Formula & System & Method & Remark & Result \\
\hline
thermal ABC-type ALD of CoAl (A = Co(CO)₃(NO), B = Al(CH₃)₂Cl, C = H₂) on Al/Co-terminated CoAl(110) & doses: 10 Pa for 2 s then 100 Pa for 10 s then 100 Pa for 10 s, with 5 s purges & a mean-field microkinetic model on RPBE//rev-vdW-DF2 (worse than guessing on published processes) & this model missed its lab check; growth from the precursor alone may be false; the model has no sink for the precursor's carbon, so any that stays limits growth; saturation is unsure, as dense layers rebuild the surface; self-limited growth & net Al growth per cycle (300 °C) 5.2 atoms/nm²; net Co growth per cycle (300 °C) 5.2 atoms/nm²; net Al growth per cycle (400 °C) 6.4 atoms/nm²; net Co growth per cycle (400 °C) 6.4 atoms/nm² \\
polar orthorhombic Hf₀.₅Zr₀.₅O₂ with Ce substituting for 6.25% of the cations & Hf₁₅Zr₁₅Ce₂O₆₄ SQS (one configuration), (111) film strained biaxially by +3%, collective polarization reversal, o-t-o path & r2SCAN+rVV10 & this method missed its lab check; the tetragonal structure is no minimum here, so the path may pass by others; real films switch at far lower fields & intrinsic coercive field from the path's steepest slope (forward) 5.6 MV/cm; intrinsic coercive field from the path's steepest slope (backward) 5.3 MV/cm \\